DFT results

SevenNet-l3i5 (machine-learned potential) gives HfZr2PdNi3As4 in Pm a lowest optical phonon at the zone centre (negative if imaginary) of 71.66 cm⁻¹.
SCAN+rVV10 predicts that MoNb₅ in P4/mmm, #123 has a volume of 17 Å³ per atom.
r²SCAN+D3(BJ)-ATM predicts that ordered SnS₀.₅Se₁.₅ in C2/m, #12 (C2/m order with 46% unlike pairs) has an electron effective mass of 0.56 electron masses.
DFT-LDA gives AlPt₈ in I4/mmm, #139 (-2% uniaxial strain along [001]) a volume of 15 Å³ per atom.
HSE06 hybrid DFT predicts that CdBr₃ in C2, #5 (remark: doubtful: it includes the strain energy of another functional's geometry) has a formation energy of -0.8 eV per atom.
PET-OMat-S (machine-learned potential) predicts that Pt₄MgCa₂Ge₃ in P4̄m2, #115 has a bulk modulus of 97 GPa.
HSE06 hybrid DFT predicts that InPd₅Hf₄ in P4/mmm, #123 has a calculated band gap of 0.0 eV.
DFT (PBEsol) gives tetragonal YLiO₂ an electron effective mass of 0.47 electron masses.